Computed values

crystal; space group; functional; result
Ga3B2P5; #44; LDA; enthalpy of formation -0.28 eV per atom
Ir2PtNi; I-4m2; rMS-RPBEl; volume per atom 13.4 Å³ per atom
ordered Cd0.5Zn0.5Se0.5Te0.5; #156; BLYP; enthalpy of formation -0.58 eV per atom
Y4Te3SeF4; #8; r²SCAN; enthalpy of formation -2.93 eV per atom